Computed values

BaMn2P2 (space group I4/mmm), Se substituting for P, 1 in 10 by DFT (LDA) -> DOS within ~0.4 eV of E_F 0.847 states/eV per atom, degree of spin polarisation around E_F -28.86 %, total spin moment per cell 11.88 μ_B, maximum local spin moment 1.274 μ_B
LaCu2Si2 (space group I4/mmm), (100) surface, 4.1 Å film by DFT-PBEsol -> DOS within ~0.2 eV of E_F 0.428 states/eV per atom
monoclinic GeSb₇Zr₄ (space group Pm, no. 6) by DFT-r2SCAN -> a-axis length 7.331 Å, b-axis length 3.987 Å, unit-cell edge length c 9.661 Å
triclinic S₄Se₂Zr₃ (space group P-1, no. 2), 2D sheet, 2-layer slab by r2SCAN+D3(BJ) -> conduction band minimum below the vacuum level 5.3 eV
monoclinic dysprosium niobate (space group P2/c, no. 13) by DFT-HSE06 -> magnetic moment per atom 0.8 Bohr magnetons per atom
(111) L12 FePd₃ surface, 4.4 Å thick film by LDA (VWN) -> magnetic moment per atom 1.0 Bohr magnetons per atom
(100) orthorhombic NiSnTi₂ surface (space group Ama2, no. 40), 4.6 Å thick film by PW91 -> density of states at the Fermi level 1.468 states/eV per atom
monoclinic BiSbTe₃ (space group P2/m, no. 10) by DFT (LDA) -> volume 33 Å^3/atom
orthorhombic FeNiPdPt (space group Pmmm, no. 47) by DFT-PBEsol -> ΔH_f -0.1 eV atom⁻¹
(001) monoclinic Co₃Ni₂Si₁₀ surface (space group C2/m, no. 12), 8.0 Å thick film by DFT-r2SCAN -> DOS within ~0.2 eV of E_F 0.466 states/eV per atom
hexagonal mercury (space group P6₃/mmc, no. 194) by DFT (LDA) -> computed band gap 0.0 eV [experimental value: Hg (solid, R-3m): band gap 0 eV (a metal, no gap)]
trigonal Al₃AsP₂ (space group P3m1, no. 156), Ti on the Al site (TiAl) (next to 4 P), 1 in every 12 substituted by SevenNet-l3i5 (machine-learned potential) -> substitution energy E_sub 0.0 eV
(100) orthorhombic platinum monogermanide surface, 8.6 Å thick film by DFT-PBE (remark: doubtful: it includes the strain energy of another functional's geometry) -> surface energy γ 1.3 J/m²
(001) monoclinic lanthanum yttrium oxide surface (space group C2/m, no. 12), 11.4 Å thick film by DFT-HSE06 -> IP 5.8 eV
rhombohedral Pd₄Y₃ (space group R-3, no. 148), Au on the Pd site (AuPd) (site 2 of 3), 1 in every 16 substituted by rev-vdW-DF2 -> DOS within ~0.4 eV of E_F 0.558 states/eV per atom
Sn3PbSe3S (space group P4/mmm) by PET-OMat-S (machine-learned potential) -> θ_D^el 209.9 K